DFT results

| crystal | space group | system | method | result | expt. |
|---|---|---|---|---|---|
| Cu₂BeSnTe₄ | I4̄, no. 82 | - | HSE06+D3 | calculated smallest direct gap 1.20 eV; calculated SOC-corrected band gap 0.67 eV; volumetric mass density 6.17 g cm⁻³; decomposition energy ΔE_d (compound minus competing phases) -1 meV per atom | - |
| BaLaAuZnSi2 | P3m1 | - | DFT-r2SCAN | magnetization M 0.00 μ_B/atom | - |
| TiSi | Cmcm, no. 63 | - | DFT-r2SCAN | bulk elastic modulus 154 GPa | - |
| K₃Ca₁₂Bi₄Se₃Br₉ | R32, no. 155 | - | DFT-r2SCAN | volume per atom 31.9 Å³/atom | - |
| BaPdGe3 | I4mm | element: Pd | DFT-r2SCAN | surface energy for the energetically favored orientation and termination 0.64 J m-2; top-view Pd coverage of the most stable facet 1 % | - |
| ThRh₂As | Cmcm, no. 63 | - | r²SCAN+rVV10 | magnetization M 0.00 μ_B/atom | - |
| Sb₁₆IF₄₇ | Cm, no. 8 | no spin | optB86b-vdW | ΔH_f -2.34 eV atom⁻¹ | - |
| SrCu₃Al₂ | Cmmm, no. 65 | - | DFT-r2SCAN | volumetric mass density 5.37 g cm⁻³; decomposition energy ΔE_d (compound minus competing phases) 75 meV per atom; E_coh per atom 3.67 eV atom⁻¹; total DOS at the Fermi energy 0.44 per eV per atom | - |
| Sn₃Sb₂SeI₄ | R3m, no. 160 | - | r²SCAN+rVV10 | bulk elastic modulus 20 GPa | - |
| KCo₂O₄(010) | Pmmn, no. 59 | on: anion | r²SCAN+U | energy of adsorption E_ad of H bound to an anion -0.91 eV | - |
| SrB₄O₇ | Pmn2₁, no. 31 | - | DFT-r2SCAN | volumetric mass density 4.01 g cm⁻³; decomposition energy ΔE_d (compound minus competing phases) -24 meV per atom; E_coh per atom 6.69 eV atom⁻¹ | density 4.01 g/cm³ (orthorhombic, single crystal) |
| rock-salt BaO | Fm-3m | Cs on Ba's site | the study of a defect in DD-RSH-CAM (with r²SCAN's lattice and size correction) | E_C − E_D (DD-RSH-CAM) 3.61 eV; acceptor charge transition level (CTL) of the defect above E_V in DD-RSH-CAM 1.45 eV; depth of the deepest CTL from the closest band edge (DD-RSH-CAM functional) 1.45 eV | - |